Calculated properties

* monoclinic SnPtS2Se2 (P2/m, #10): PBE+D3(BJ) (remark: doubtful: the gap is so narrow that the bands may be inverted) conduction-band effective mass 0.61 m0
* cubic cesium tin bromide (Pm-3m, #221), (001)-plane biaxial strain: +0.8%: PBEsol ρ 4.162 g cm⁻³, mean NN distance 3.140 Å, shortest Cs–neighbor distance in the first coordination shell 4.101 Å, longest Cs bond length in the first coordination shell 4.121 Å, strain along the (001) plane normal -0.219 %